Simulation summary

Q: What does rev-vdW-DF2 give for the reaction CH3CCH2* → CH3CCH* + H* on Al-terminated NiAl(100) (remark: this method missed its lab check)?
A: The activation barrier from the adsorbed reactant is 0.51 eV.

Task: estimate the ωB97X-D3(BJ) result for the Ta(CH3)2Cl3 + HCl → Ta(CH3)Cl4 + CH4 TS (protolysis, gas phase) (singlet path).
Answer: H-C distance (forming bond) 1.59 Å and H-C Mayer bond order (forming bond) 0.20

Q: What does RPBE//r2SCAN+rVV10 give for the reaction Ga* + 3 F* + 2 NMe3(g) → Ga vacancy + GaF3(NMe3)2(g) at a top Ga atom (originally bonded to 5 F) on GaF3(01-12) at its fivefold site (2.01 nm² cell) (remark: not checked against measurements)?
A: The overall reaction energy per atom removed is 0.51 eV.

Task: estimate the HSE06 ΔSCF on r2SCAN+rVV10 geometries result for a C atom (bonded to O and Co; one of 2 alike) of intact adsorbed CoCp(CO)2 on dried amorphous SiO2 surface with strained, exposed Si and a free OH density of 1.4 nm⁻² (coverage 0.69 per nm²) (remark: not checked against measurements; one small patch, and a learned potential made the glass; the surface is metastable, as it has a lower form; at best metastable, as a reacted form is lower; less sure, as electrons probably drifted into a level that the hole pulls down).
Answer: core-level C 1s binding-energy shift (relative to C bonded to O and Co in gaseous CoCp(CO)2) 1.22 eV

Q: What does r2SCAN on r2SCAN+rVV10 geometries give for 2H-MoS2 (space group P63/mmc) doped with 2.3×10²¹ cm⁻³ titanium occupying 12.5% of the molybdenum sites (bulk layered crystal, periodic array of neutral dopants, at the undoped r2SCAN+rVV10 lattice, no spin-orbit coupling) (remark: the same calculation in HSE06 missed its lab check)?
A: The calculated change in the band gap (undoped host with as many holes in jellium) is 0.032 eV, the optical effective mass (undoped host with as many holes in jellium) is 1.11 m_e and the unscreened plasma energy (undoped host with as many holes in jellium) is 2.39 eV.

Q: What does RPBE//rev-vdW-DF2 give for Ti(CH3)2* dissociation to Ti(CH3)* and CH3* on the silicon-terminated (021) surface of C49-phase TiSi2 (a < c < b setting) (remark: a bond is so stretched that an adsorbate may be little more than its pieces; the top lies below the separated reactants or products)?
A: The activation barrier from the adsorbed reactant is -0.02 eV.

Q: What does HSE06 hybrid DFT give for a Ga vacancy adjacent to Mg incorporated on the Ga sublattice (V_Ga–Mg_Ga) in zinc-blende GaP (in its lowest form at each charge) (remark: the pair may not be bound; not checked against measurements)?
A: The transition level above valence band (-3/-4) is 1.70 eV.

Task: estimate the PBE0-D3(BJ)/SMD//B3LYP-D4 with no outer waters result for the aqueous conversion of [VF3(OH)(H2O)2]⁻ (distorted octahedral, triplet) to [VF3(OH)]⁻ (tetrahedral, triplet) (balanced by liquid water) (remark: not checked against measurements).
Answer: standard Gibbs energy change at 25 °C -0.8 kJ/mol